Simulation summary

DFT-PBEsol gives K$_2$PO$_3$F [Pnma] (-1.2% uniaxial strain along [100]) an E$_{strain}$ of 0.433 meV atom⁻¹ and an axial stress under uniaxial loading (tensile positive) of -0.520 GPa.
DFT-PBEsol predicts that PdB [Pnma] (on the lattice of CoB) has a mean nearest-neighbour (NN) spacing of 1.914 Å and an average distance from the Pd site to its 7 nearest neighbors of 2.098 Å.
SevenNet-0+D3(BJ) (machine-learned potential) predicts that GaAlAs$_2$ [P3m1] (-2% biaxial strain in the (0001) plane) has a minimum optical phonon frequency ω$_{min}$ at the Γ point (imaginary modes negative) of 71.10 cm-1.
SevenNet-0 (machine-learned potential) predicts that In$_2$AlN$_3$ [P6$_3$mc] has a single-crystal elastic constant C44 of 49.53 GPa.